CeSrLiS3 [Pnma]
functional: DFT-r2SCAN
cell volume per atom: 22.5 Å³ per atom

KCuAu2S2 [C2/m]
functional: DFT-HSE06
calculated lowest direct bandgap: 2.42 eV
calculated SOC-corrected band gap: 1.70 eV
calculated direct band gap with SOC: 2.28 eV

Al4ZnPt3La2 [P-4m2]
functional: DFT-r2SCAN
real part of the relative permittivity at 633 nm: -6.5
imaginary permittivity ε″ at 633 nm: 14

AgRbS [Cmcm]
functional: r2SCAN+rVV10
electron effective mass for density of states calculations: 0.89 m₀
effective density of states in the conduction band at 300 K: 2.1e+19 cm⁻³
energy offset of the second conduction band from the first: 0.21 eV
valence-band hole effective mass: 1.2 m₀
hole density-of-states effective mass: 1.3 m₀
NV (300 K): 3.8e+19 cm⁻³

CrLa3S6 [Pnnm]
functional: DFT-r2SCAN
NV (300 K): 9.4e+18 cm⁻³
energy offset ΔE to the next same-spin valence band: 0.03 eV
E_VBM − E_VBM(opposite spin): 0.05 eV

Cd2(SeO4)(OH)2 [C2/c]
functional: DFT-r2SCAN
electron band mass: 0.38 m₀

ZrAg2SrF8 [Pmmm]
functional: r2SCAN shifted to the HSE06 gap
photon energy at which the direct absorption coefficient reaches 1 μm⁻¹: 5.15 eV
calculated absorption onset energy minus bandgap: 0.66 eV
photon energy at which the direct absorption coefficient reaches 10 μm⁻¹: 5.60 eV
direct absorption coefficient at 589 nm: 0.00 per μm
η_max of an ideal 0.5 μm thick solar cell (direct transitions only): 0.0 %

layered LiRhO2 [R-3m]
functional: GW (G0W0@r2SCAN)
calculated band gap: 3.14 eV

La3YIn2 [Pmc21]
functional: DFT-r2SCAN
⟨q_Bader⟩(La): 0.87 e
⟨q_Bader⟩(Y): 1.07 e
⟨q_Bader⟩(In): -1.84 e

Ga5Zn4Mg [C2/m]
functional: DFT-r2SCAN
CIELAB lightness: 89
a* coordinate in CIELAB color space: 0.00
b*: -1
CIELAB chroma: 1

SnCeLi2S4 [P2/m]
functional: DFT-r2SCAN
zz component of the Sn electric-field-gradient tensor in its principal axis system: 0.96 ×10²¹ V/m²
η of the EFG at Sn: 0.48

Na3Mg2NpSe6 [C2/m]
functional: DFT-HSE06
calculated band gap: 1.23 eV